First-principles data

TASK on r2SCAN geometries run on F-43m CdTe host with antimony incorporated at 3.12% of the tellurium lattice positions (4.5×10²⁰ cm⁻³), periodic array of neutral dopants, at the undoped r2SCAN+rVV10 lattice, no spin-orbit coupling (remark: the same calculation in HSE06 missed its lab check) finished: absorption-edge blueshift = 0.099 eV
r2SCAN run on ZnSe (F-43m) with Na on 6.25% of the Zn sites (1.4×10²¹ cm⁻³), periodic array of neutral dopants, at the undoped r2SCAN lattice, no spin-orbit coupling (remark: the same calculation in HSE06 missed its lab check) finished: absorption-edge blueshift = 0.500 eV, optical (conductivity) effective mass of holes = 0.864 m_e, ω_p (unscreened) = 1.48 eV
LAK on r2SCAN geometries run on In2O3 (Ia-3) with P on 3.12% of the In sites (9.5×10²⁰ cm⁻³), periodic array of neutral dopants, site beside 6 O, at the undoped r2SCAN lattice, site symmetry 2, no spin-orbit coupling (remark: the same calculation in HSE06 missed its lab check) finished: Moss–Burstein shift from rigid-band filling of the pure host to the same electron concentration = 1.680 eV, Drude effective mass of the dopant-free host with as many conduction electrons, modelled with rigid bands = 0.463 m_e, unscreened plasma energy of the undoped host in the rigid-band approximation at the same electron concentration = 2.39 eV
r2SCAN run on InSb (F-43m) with Se on 6.25% of the Sb sites (9.0×10²⁰ cm⁻³), periodic array of neutral dopants, at the undoped r2SCAN+rVV10 lattice, no spin-orbit coupling (remark: the same calculation in HSE06 missed its lab check) finished: Moss–Burstein shift from rigid-band filling of the pure host to the same electron concentration = 1.156 eV, Drude effective mass of the dopant-free host with as many conduction electrons, modelled with rigid bands = 0.205 m_e, unscreened plasma energy of the undoped host in the rigid-band approximation at the same electron concentration = 2.46 eV
HSE06 on r2SCAN+rVV10 geometries run on γ-InSe (R3m) with Br on 3.12% of the Se sites (5.3×10²⁰ cm⁻³), bulk layered crystal, periodic array of neutral dopants, site beside 3 In (in its layer's upper half, along z), at the undoped r2SCAN+rVV10 lattice, site symmetry 3m, no spin-orbit coupling (remark: this method missed its lab check; another form is close in energy, and other methods may prefer it) finished: Moss–Burstein shift from rigid-band filling of the pure host to the same electron concentration = 0.915 eV, Drude effective mass of the dopant-free host with as many conduction electrons, modelled with rigid bands = 0.330 m_e, unscreened plasma energy of the undoped host in the rigid-band approximation at the same electron concentration = 1.49 eV
TASK on r2SCAN geometries run on wurtzite-phase CdSe (P6_3mc) with an Br concentration of 4.9×10²⁰ cm⁻³ (2.78% of the Se sites), periodic array of neutral dopants, at the undoped r2SCAN+rVV10 lattice, no spin-orbit coupling (remark: the same calculation in HSE06 missed its lab check) finished: Moss–Burstein shift from rigid-band filling of the pure host to the same electron concentration = 1.101 eV, Drude effective mass of the dopant-free host with as many conduction electrons, modelled with rigid bands = 0.341 m_e, unscreened plasma energy of the undoped host in the rigid-band approximation at the same electron concentration = 1.41 eV
r2SCAN run on MgZnO2:Mo (Pmc2₁, No. 26) with Mo substituting for 3.12% of the Mg (6.6×10²⁰ cm⁻³), ordered alloy, periodic array of neutral dopants, at the undoped r2SCAN lattice, site symmetry 1, no spin-orbit coupling (remark: the same calculation in HSE06 missed its lab check; another form is close in energy, and other methods may prefer it) finished: Moss–Burstein shift from rigid-band filling of the pure host to the same electron concentration = 0.760 eV, Drude effective mass of the dopant-free host with as many conduction electrons, modelled with rigid bands = 0.439 m_e, unscreened plasma energy of the undoped host in the rigid-band approximation at the same electron concentration = 1.44 eV
LAK on r2SCAN geometries run on Te-doped GaSb (F-43m, 6.25% of Sb sites substituted, 1.1×10²¹ cm⁻³), periodic array of neutral dopants, at the undoped r2SCAN+rVV10 lattice, no spin-orbit coupling (remark: the same calculation in HSE06 missed its lab check) finished: Moss–Burstein shift from rigid-band filling of the pure host to the same electron concentration = 0.619 eV, Drude effective mass of the dopant-free host with as many conduction electrons, modelled with rigid bands = 0.212 m_e, unscreened plasma energy of the undoped host in the rigid-band approximation at the same electron concentration = 2.68 eV
TASK on r2SCAN geometries run on Zn2SnO4 (P4122) containing 7.7×10²⁰ cm⁻³ substitutional Sb on Sn sites (6.25% site fraction), periodic array of neutral dopants, at the undoped r2SCAN lattice, no spin-orbit coupling (remark: the same calculation in HSE06 missed its lab check) finished: Moss–Burstein shift from rigid-band filling of the pure host to the same electron concentration = 0.881 eV, Drude effective mass of the dopant-free host with as many conduction electrons, modelled with rigid bands = 0.416 m_e, unscreened plasma energy of the undoped host in the rigid-band approximation at the same electron concentration = 1.60 eV
r2SCAN on r2SCAN+rVV10 geometries run on heavily Si-doped γ-InSe (R3m), [Si] = 3.4×10²⁰ cm⁻³ (2% of In sites), bulk layered crystal, periodic array of neutral dopants, site beside 3 Se and 1 In (in its layer's lower half, along z), at the undoped r2SCAN+rVV10 lattice, site symmetry 3m, no spin-orbit coupling (remark: the same calculation in HSE06 missed its lab check; another form is close in energy, and other methods may prefer it; the sampled k-points may miss some valleys) finished: increase in the optical gap ΔE_g,opt (undoped host, equal electron density in jellium) = 0.826 eV, optical mass of the pristine host at the same free-electron density with compensating jellium = 0.314 m_e, unscreened plasma frequency of the undoped host with the same number of electrons in a jellium background = 1.22 eV
r2SCAN run on crystalline GaAlAs2 (P-4m2) with 6.8×10²⁰ cm⁻³ of Cd impurities at 6.25% Ga-site occupancy, ordered alloy, periodic array of neutral dopants, at the undoped r2SCAN lattice, no spin-orbit coupling (remark: the same calculation in HSE06 missed its lab check) finished: Burstein–Moss shift of the undoped host at the same hole concentration in the rigid-band approximation = 0.266 eV, rigid-band optical mass of the undoped host at the same hole density = 0.484 m_e, bare plasma frequency ω_p of the pristine host under rigid-band p-type doping to the same carrier density = 1.40 eV
LAK on r2SCAN geometries run on GaAlAs2 (P-4m2) with Se on 3.12% of the As sites (6.8×10²⁰ cm⁻³), ordered alloy, periodic array of neutral dopants, at the undoped r2SCAN lattice, no spin-orbit coupling (remark: the same calculation in HSE06 missed its lab check; the sampled k-points may miss some valleys) finished: increase in the optical gap ΔE_g,opt (undoped host, equal electron density in jellium) = 0.248 eV, optical mass of the pristine host at the same free-electron density with compensating jellium = 0.354 m_e, unscreened plasma frequency of the undoped host with the same number of electrons in a jellium background = 1.63 eV
r2SCAN run on F-43m GaSb host with germanium incorporated at 3.12% of the gallium lattice positions (5.5×10²⁰ cm⁻³), periodic array of neutral dopants, at the undoped r2SCAN+rVV10 lattice, no spin-orbit coupling (remark: the same calculation in HSE06 missed its lab check; the sampled k-points may miss some valleys) finished: increase in the optical gap ΔE_g,opt (undoped host, equal electron density in jellium) = 0.587 eV, optical mass of the pristine host at the same free-electron density with compensating jellium = 0.170 m_e, unscreened plasma frequency of the undoped host with the same number of electrons in a jellium background = 2.11 eV
TASK on r2SCAN geometries run on Li-doped ZnSe (F-43m, 6.25% of Zn sites substituted, 1.4×10²¹ cm⁻³), periodic array of neutral dopants, at the undoped r2SCAN lattice, no spin-orbit coupling (remark: the same calculation in HSE06 missed its lab check) finished: absorption-edge blueshift = 0.556 eV, optical (conductivity) effective mass of holes = 0.770 m_e, ω_p (unscreened) = 1.57 eV
r2SCAN run on Cu-doped ZnTe (F-43m, 6.25% of Zn sites substituted, 1.1×10²¹ cm⁻³), periodic array of neutral dopants, at the undoped r2SCAN+rVV10 lattice, no spin-orbit coupling (remark: the same calculation in HSE06 missed its lab check) finished: Burstein–Moss shift of the undoped host at the same hole concentration in the rigid-band approximation = 0.454 eV, rigid-band optical mass of the undoped host at the same hole density = 0.543 m_e, bare plasma frequency ω_p of the pristine host under rigid-band p-type doping to the same carrier density = 1.68 eV
HSE06 on r2SCAN geometries run on Al-doped ZnSe (F-43m, 6.25% of Zn sites substituted, 1.4×10²¹ cm⁻³), periodic array of neutral dopants, at the undoped r2SCAN lattice, no spin-orbit coupling (remark: this method missed its lab check) finished: Moss–Burstein shift from rigid-band filling of the pure host to the same electron concentration = 1.554 eV, Drude effective mass of the dopant-free host with as many conduction electrons, modelled with rigid bands = 0.396 m_e, unscreened plasma energy of the undoped host in the rigid-band approximation at the same electron concentration = 2.19 eV
r2SCAN run on F-43m GaSb host with beryllium incorporated at 3.12% of the gallium lattice positions (5.5×10²⁰ cm⁻³), periodic array of neutral dopants, at the undoped r2SCAN+rVV10 lattice, no spin-orbit coupling (remark: the same calculation in HSE06 missed its lab check) finished: absorption-edge blueshift = 0.523 eV, optical (conductivity) effective mass of holes = 0.324 m_e, ω_p (unscreened) = 1.53 eV
TASK on r2SCAN geometries run on heavily Mo-doped ZnO (P6₃mc) at a doping level of 5.9×10²⁰ cm⁻³ (1.39% of Zn replaced), periodic array of neutral dopants, at the undoped r2SCAN lattice, site symmetry 3m, no spin-orbit coupling (remark: the same calculation in HSE06 missed its lab check) finished: Moss–Burstein shift from rigid-band filling of the pure host to the same electron concentration = 1.281 eV, Drude effective mass of the dopant-free host with as many conduction electrons, modelled with rigid bands = 0.460 m_e, unscreened plasma energy of the undoped host in the rigid-band approximation at the same electron concentration = 1.88 eV
HSE06 on r2SCAN geometries run on GaAlAs2 (P-4m2) with Si on 6.25% of the Al sites (6.8×10²⁰ cm⁻³), ordered alloy, periodic array of neutral dopants, at the undoped r2SCAN lattice, no spin-orbit coupling (remark: this method missed its lab check; the sampled k-points may miss some valleys) finished: increase in the optical gap ΔE_g,opt (undoped host, equal electron density in jellium) = 0.335 eV, optical mass of the pristine host at the same free-electron density with compensating jellium = 0.323 m_e, unscreened plasma frequency of the undoped host with the same number of electrons in a jellium background = 1.71 eV
LAK on r2SCAN geometries run on Hg-doped InP (F-43m, 6.25% of In sites substituted, 1.2×10²¹ cm⁻³), periodic array of neutral dopants, at the undoped r2SCAN+rVV10 lattice, no spin-orbit coupling (remark: the same calculation in HSE06 missed its lab check) finished: Burstein–Moss shift of the undoped host at the same hole concentration in the rigid-band approximation = 0.461 eV, rigid-band optical mass of the undoped host at the same hole density = 0.575 m_e, bare plasma frequency ω_p of the pristine host under rigid-band p-type doping to the same carrier density = 1.71 eV
r2SCAN run on Nb-doped β-Ga2O3 (C2/m, 1.67% of Ga sites substituted, 6.3×10²⁰ cm⁻³), periodic array of neutral dopants, site beside 6 O, at the undoped r2SCAN lattice, site symmetry m, no spin-orbit coupling (remark: the same calculation in HSE06 missed its lab check; dopant states pin the Fermi level, so the carrier count is an estimate) finished: Moss–Burstein shift from rigid-band filling of the pure host to the same electron concentration = 0.767 eV, Drude effective mass of the dopant-free host with as many conduction electrons, modelled with rigid bands = 0.376 m_e, unscreened plasma energy of the undoped host in the rigid-band approximation at the same electron concentration = 1.40 eV
HSE06 on r2SCAN geometries run on crystalline GaAlAs2 (P-4m2) with 6.8×10²⁰ cm⁻³ of Mg impurities at 6.25% Ga-site occupancy, ordered alloy, periodic array of neutral dopants, at the undoped r2SCAN lattice, no spin-orbit coupling (remark: this method missed its lab check) finished: absorption-edge blueshift = 0.290 eV, optical (conductivity) effective mass of holes = 0.488 m_e, ω_p (unscreened) = 1.39 eV
TASK on r2SCAN geometries run on F-43m InSb host with germanium incorporated at 6.25% of the antimony lattice positions (9.0×10²⁰ cm⁻³), periodic array of neutral dopants, at the undoped r2SCAN+rVV10 lattice, no spin-orbit coupling (remark: the same calculation in HSE06 missed its lab check) finished: absorption-edge blueshift = 0.555 eV, optical (conductivity) effective mass of holes = 0.384 m_e, ω_p (unscreened) = 1.80 eV
TASK on r2SCAN+rVV10 geometries run on 2H-MoTe2 (P63/mmc) substitutionally doped with vanadium to 5.4×10²⁰ cm⁻³ (4.17% of the molybdenum sites), bulk layered crystal, periodic array of neutral dopants, at the undoped r2SCAN+rVV10 lattice, no spin-orbit coupling (remark: the same calculation in HSE06 missed its lab check) finished: Burstein–Moss shift of the undoped host at the same hole concentration in the rigid-band approximation = 0.100 eV, rigid-band optical mass of the undoped host at the same hole density = 1.13 m_e, bare plasma frequency ω_p of the pristine host under rigid-band p-type doping to the same carrier density = 0.813 eV